Simulation summary

formula & symmetry & method & result \\
\hline
Sr$_2$Mn$_2$CmO$_7$ & I4mm & r2SCAN+U & unsigned on-site spin magnetic moment (Mn, w/ SOC) 3.07 μ_B; size of the spin moment μ$_S$ per curium atom with spin-orbit interaction included 6.17 μ_B; total spin magnetization with SOC 0.17 μB per formula unit \\
TaNiRhIr & Pmmm & DFT (r2SCAN) & unsigned on-site spin magnetic moment (Ni, w/ SOC) 0.47 μ_B; unsigned on-site spin magnetic moment (Rh, w/ SOC) 0.22 μ_B; unsigned on-site spin magnetic moment (Ir, w/ SOC) 0.16 μ_B; total spin magnetization with SOC 0.68 μB per formula unit \\
Na$_3$PaF$_7$ & Cm & DFT (r2SCAN) & unsigned on-site spin magnetic moment (Pa, w/ SOC) 0.72 μ_B; total spin magnetization with SOC 0.94 μB per formula unit \\
KCuSbBr6 & C2 & r2SCAN+rVV10 & unsigned on-site spin magnetic moment (Cu, w/ SOC) 0.51 μ_B \\
Sr2InWO6 & P21/c & r2SCAN+U & unsigned on-site spin magnetic moment (W, w/ SOC) 0.42 μ_B; total spin magnetization with SOC 0.97 μB per formula unit \\
Cu$_3$AmS$_3$ & P-31m & DFT (r2SCAN) & unsigned on-site spin magnetic moment (Am, w/ SOC) 5.82 μ_B; total spin magnetization with SOC 5.85 μB per formula unit \\
Ca2PaS4 & Pbam & DFT (r2SCAN) & unsigned on-site spin magnetic moment (Pa, w/ SOC) 0.84 μ_B \\
Yb$_5$Si$_3$ & P6$_3$/mcm & DFT (r2SCAN) & unsigned on-site spin magnetic moment (Yb, w/ SOC) 0.21 μ_B; total spin magnetization with SOC 0.92 μB per formula unit \\
TlTiSn$_2$Cl$_8$ & P-1 & r2SCAN+U+rVV10 & unsigned on-site spin magnetic moment (Ti, w/ SOC) 0.82 μ_B; total spin magnetization with SOC 1.00 μB per formula unit \\
Gd$_3$SbO$_7$ & Cmcm & DFT (r2SCAN) & unsigned on-site spin magnetic moment (Gd, w/ SOC) 6.81 μ_B \\
CmPd3 & Pm-3m & DFT (r2SCAN) & size of the spin moment μ$_S$ per curium atom with spin-orbit interaction included 6.58 μ_B \\
AcUZrS$_6$ & P-31c & r2SCAN+rVV10 & unsigned on-site spin magnetic moment (U, w/ SOC) 1.07 μ_B \\
Sr8InBi5 & I-4 & r2SCAN+rVV10 & unsigned on-site spin magnetic moment (In, w/ SOC) 0.62 μ_B; total spin magnetization with SOC 2.09 μB per formula unit \\
BiFe(AsO$_4$)$_2$ & I-4m2 & r2SCAN+U & unsigned on-site spin magnetic moment (Fe, w/ SOC) 4.18 μ_B \\
Rb$_3$SnCl$_6$ & P2$_1$/c & r2SCAN+rVV10 & unsigned on-site spin magnetic moment (Sn, w/ SOC) 0.26 μ_B \\
Rb$_3$BaAc$_2$O$_6$ & C2/m & DFT (r2SCAN) & unsigned on-site spin magnetic moment (O, w/ SOC) 0.14 μ_B; total spin magnetization with SOC 0.88 μB per formula unit \\
RbGdTe$_4$ & P4/nbm & r2SCAN+rVV10 & unsigned on-site spin magnetic moment (Gd, w/ SOC) 7.04 μ_B \\
GdMgPt & P-62m & DFT (r2SCAN) & unsigned on-site spin magnetic moment (Gd, w/ SOC) 7.12 μ_B; total spin magnetization with SOC 7.47 μB per formula unit \\
Zr$_2$WCo$_3$ & R-3m & DFT (r2SCAN) & unsigned on-site spin magnetic moment (Co, w/ SOC) 1.28 μ_B \\
TlMnVBr$_6$ & C2 & r2SCAN+U+rVV10 & unsigned on-site spin magnetic moment (Mn, w/ SOC) 4.54 μ_B; unsigned on-site spin magnetic moment (V, w/ SOC) 1.87 μ_B; total spin magnetization with SOC 7.00 μB per formula unit \\
CePu$_3$P$_4$ & Cmmm & DFT (r2SCAN) & unsigned on-site spin magnetic moment (Ce, w/ SOC) 0.76 μ_B; unsigned on-site spin magnetic moment (Pu, w/ SOC) 4.46 μ_B; unsigned on-site spin magnetic moment (P, w/ SOC) 0.12 μ_B; total spin magnetization with SOC 15.25 μB per formula unit \\
Na$_3$Sr$_2$NpO$_6$ & C2/m & DFT (r2SCAN) & unsigned on-site spin magnetic moment (Np, w/ SOC) 1.69 μ_B; total spin magnetization with SOC 1.88 μB per formula unit \\
Pa$_6$NCl$_{15}$ & Im-3m & r2SCAN+rVV10 & unsigned on-site spin magnetic moment (Pa, w/ SOC) 0.50 μ_B; total spin magnetization with SOC 3.76 μB per formula unit \\
RbOsCl$_2$F$_6$ & Pmmn & r2SCAN+rVV10 & unsigned on-site spin magnetic moment (Os, w/ SOC) 1.33 μ_B \\